β-Si₃N₄, interstitial H next to a N vacancy defect, charge -1, spin 1/2, on the N site with 3 Si at a mean 1.74 Å, about C1 symmetry, nucleus: N with 3 Si at 1.73 to 1.77 Å, 1.77 Å from the atom with the most spin by r²SCAN on HSE06 geometries (remark: this charge is never the stable one; in a test radical the isotropic part was over 25% off the all-electron value) => isotropic ¹⁴N hyperfine coupling a 38.4 MHz, axial ¹⁴N hyperfine coupling b (A∥ = a + 2b) 2.58 MHz
gallium nitride (GaN), native N interstitial next to an Al dopant on a Ga site, charge +2, spin 1/2, about C1 symmetry, nucleus: N with 1 N at 1.18 Å and 2 Ga at 2.06 to 2.12 Å, 1.18 Å from the atom with the most spin by PBEsol on HSE06 geometries => isotropic ¹⁴N hyperfine coupling a 1.34 MHz, axial ¹⁴N hyperfine coupling b (A∥ = a + 2b) 14.8 MHz, quadrupole coupling eQVzz/h of ¹⁴N 3.72 MHz, net spin on the atom (in its Voronoi cell) 0.262 electrons
aluminum nitride (AlN), P dopant on an Al site, charge +1, spin 1/2, about Cs symmetry, nucleus: N with 1 P at 1.75 Å and 3 Al at 1.93 to 1.98 Å, 1.75 Å from the atom with the most spin, mean of 2 alike by r²SCAN on HSE06 geometries (remark: this charge is never the stable one; in a test radical the isotropic part was over 25% off the all-electron value) => isotropic ¹⁴N hyperfine coupling a 58.9 MHz, axial ¹⁴N hyperfine coupling b (A∥ = a + 2b) 4.58 MHz
Si₂N₂O (#36), O vacancy defect next to an O vacancy defect, charge +1, spin 1/2, about Cs symmetry, nucleus: N with 3 Si at 1.69 to 1.78 Å, 1.69 Å from the atom with the most spin, mean of 2 alike by HSE06 (remark: this charge is never the stable one) => isotropic ¹⁴N hyperfine coupling a 13.0 MHz, axial ¹⁴N hyperfine coupling b (A∥ = a + 2b) 3.12 MHz, quadrupole coupling eQVzz/h of ¹⁴N -2.20 MHz, field-gradient asymmetry η 0.13, net spin on the atom (in its Voronoi cell) 0.059 electrons, net s spin on the atom (in its PAW sphere) 0.005 electrons